Calculated properties

compound	system	method	remark	pKa at 25 °C
dissociation of [Cu(H2PO4)(H2O)4]⁺ into [Cu(HPO4)(H2O)4] and H⁺ in aqueous solution	ligand, in any protonation state: phosphate	PBE0-D3(BJ)/SMD//B3LYP-D4 with 12 explicit outer waters	the same calculation in ωB97M-V/SMD missed its lab check; the method's mean absolute error on like measurements is 2.2 log units	-2.6
the aqueous equilibrium CH2N4 ⇌ CHN4⁻ + H⁺	ligand, in any protonation state: tetrazolate	LC-ωPBE-D3(BJ)/SMD//B3LYP-D4 with no outer waters and a literature proton hydration energy	the same calculation in ωB97M-V/SMD missed its lab check; the method's mean absolute error on like measurements is 3.8 log units	9.5
the aqueous equilibrium C5H9NO2 ⇌ C5H8NO2⁻ + H⁺	ligand, in any protonation state: L-prolinate	r2SCAN-D4/SMD//B3LYP-D4 with 12 explicit outer waters	the method's mean absolute error on like measurements is 2.0 log units	8.3
acid dissociation equilibrium C2HF3O2 ⇌ H⁺ + C2F3O2⁻ in aqueous solution	ligand, in any protonation state: trifluoroacetate	ωB97M-V/C-PCM//B3LYP-D4 with no outer waters and a literature proton hydration energy	the same calculation in ωB97M-V/SMD missed its lab check	-1.7